Simulation summary

Mn6Te5S [R3, no. 146] (+1.6% strain along [11-20], no Poisson relaxation) was studied in r2SCAN+rVV10, where its magnetization M equals 0.00 μB/atom.
Ti2Ag2CoCuAl2 [P-4m2, no. 115] was studied in HSE06 hybrid DFT, where its magnetization M equals 0.16 μB/atom.
Mn13CoIr2 [P4/mmm, no. 123] was studied in vdW-DF2 (remark: doubtful), where its magnetization M equals 0.19 μB/atom.
LiFeBr2I2 [C2, no. 5] (+0.75% biaxial strain parallel to (001)) was studied in r2SCAN meta-GGA, where its magnetization M equals 0.00 μB/atom.
CoCu3Ni4 [P4/mmm, no. 123] (cell parameters taken from CoPt3Ni4) was studied in DFT (PBEsol), where its magnetization M equals 0.46 μB/atom.
Cr2PdTe6 [P-31m] was studied in DFT (PBEsol), where its magnetization M equals 0.56 μB/atom.
Within HSE06 hybrid DFT, MnGe2O5 [P-1] (remark: not the ground state) is found to have a magnetization M of 0.62 μB/atom.
AuCuFe2O4 [P-6m2, no. 187] was studied in LAK, where its magnetization M equals 1.25 μB/atom.
Within optPBE-vdW, Np2Rh2In [P4/mbm, no. 127] is found to have a magnetization M of 1.38 μB/atom.
Within r2SCAN meta-GGA, ZrTa2TiO8 [P2/m] (at 7.5 GPa) is found to have a magnetization M of 0.16 μB/atom.
Within HSE12s, Ti2ReSe2Te4 [P3m1, no. 156] is found to have a magnetization M of 0.09 μB/atom.
Within MS1, Ba2MnB2O6 [C2/m, no. 12] (AFM stacking of FM (001) layers) is found to have a magnetization M of 0.00 μB/atom.